Simulation summary

formula	case	method	remark	result
amorphous In-Ga-O with In:Ga = 1:2	Ga atom (bonded to 4 O at 1.85 to 1.88 Å), defect-free, melt-quenched sample 8	HSE06 on r2SCAN geometries	such values missed their lab check; a learned potential made the glass	quadrupole coupling C_Q of ⁷¹Ga 12.6 MHz
amorphous Ga-Zn-O with Ga:Zn = 1:1	Ga atom (bonded to 4 O; 3.22 Å from the defect) at an O vacancy (charge 0; the missing O was bonded to 2 Ga and 1 Zn; nearest metals Ga at 1.6 Å, Zn at 1.7 Å, Ga at 2.8 Å, Zn at 3.0 Å and Ga at 3.2 Å)	DFT (r2SCAN)	such values missed their lab check; a learned potential made the glass	quadrupole coupling C_Q of ⁷¹Ga 13.8 MHz; field-gradient asymmetry η 0.13